Calculated properties

Within ωB97M-V//ωB97X-D3(BJ), dissociative electron attachment to gas-phase SiHBrI2 yielding Br⁻ and SiHI2 (remark: not checked against measurements) is found to have a thermochemical onset at 0 K of 0.50 eV.
Within r2SCAN-D4//ωB97X-D3(BJ), the gas-phase ion-pair formation e⁻ + Ru(MeCp)2 → Ru(MeCp)⁺ + MeCp⁻ + e⁻ (remark: not checked against measurements) is found to have a thermochemical onset at 0 K of 9.84 eV.